Within r2SCAN, an O atom (bonded to 2 Ga and 2 Zn; 2.86 Å from the defect) at an O vacancy holding two H (charge +2; as one H on metal and a hydroxyl; the missing O was bonded to 2 Ga and 1 Zn; nearest metals Ga at 1.8 Å, Zn at 2.0 Å, Ga at 2.7 Å, Zn at 3.1 Å and Zn at 3.6 Å) in a-InGaZnO$_4$ (low density, 5.24 g/cc) (remark: such values missed their lab check; a learned potential made the glass) is found to have a ¹⁷O NMR quadrupolar coupling parameter C_Q of 1.81 MHz and an EFG asymmetry parameter η of 0.89.